Computed values

Compound  Space group  Case  Theory  Remark  log10 of the equilibrium concentration of dissolved P in atoms per host atom at 100 °C  log10 of the equilibrium concentration of dissolved P in atoms per host atom at 400 °C  log10 of the equilibrium concentration of dissolved P in atoms per host atom at 800 °C
MoSi2  I4/mmm  interstitial P, under 1 bar each of PH3 and H2, if no compound forms  r²SCAN  not checked against measurements  -75.7  -41.5  -25.5
HfN  Fm3̄m, cubic  P interstitial (Pᵢ), P takes a site of N and pushes that atom out, under 1 bar of P2, if no compound forms  r²SCAN  not checked against measurements; the small cell strains the interstitial, raising its energy  -76.0  -44.2  -29.4
TiAlN₂  I4₁/amd, tetragonal  P interstitial (Pᵢ), P takes a site of N and pushes that atom out, under 1 bar of P2, if no compound forms  r²SCAN  not checked against measurements; the small cell strains the interstitial, raising its energy  -96.1  -55.5  -36.6